Calculated properties

[DFT-HSE06] cubic lead lanthanum oxide Pb2La2O7 [Fd-3m]: computed E_g (direct) = 2.20 eV, computed SOC-corrected band gap = 2.17 eV
[DFT-HSE06] rhombohedral Ga2GeSiTe2 [R3m]: computed E_g (direct) = 1.33 eV, computed SOC-corrected band gap = 0.96 eV
[DFT-HSE06] Y2O(SeO3)2 [I4/m]: computed E_g (direct) = 5.40 eV
[DFT-HSE06] orthorhombic tantalum molybdenum oxide Ta2MoO8 [Cmcm]: computed E_g (direct) = 2.52 eV, computed SOC-corrected band gap = 2.49 eV
[DFT-HSE06] monoclinic InZn8LiSe7S3 [P2/m]: computed E_g (direct) = 2.44 eV
[DFT-HSE06] orthorhombic nickel indium oxide Ni2In2O7 [Imma]: computed E_g (direct) = 2.26 eV
[DFT-HSE06] tetragonal barium gold oxide BaAu2O4 [I41/a]: computed E_g (direct) = 3.12 eV, computed SOC-corrected band gap = 3.02 eV
[r2SCAN+rVV10] CsYTe4 [P4/mcc]: computed E_g (direct) = 1.13 eV
[DFT-HSE06] LiNiAlI6 [R3]: computed E_g (direct) = 3.06 eV, computed SOC-corrected band gap = 2.57 eV
[DFT-HSE06] rhombohedral rubidium indium oxide RbInO2 [R-3m]: computed E_g (direct) = 3.82 eV, computed SOC-corrected band gap = 3.63 eV, calculated density = 6.23 g/cm3, energy relative to competing phases = -27 meV per atom
[DFT-HSE06] orthorhombic sodium chromium tin oxide NaCrSnO4 [Pmc21]: computed E_g (direct) = 3.78 eV
[DFT-HSE06] orthorhombic gadolinium yttrium aluminum oxide GdYAl2O6 [Pmn21]: computed E_g (direct) = 6.99 eV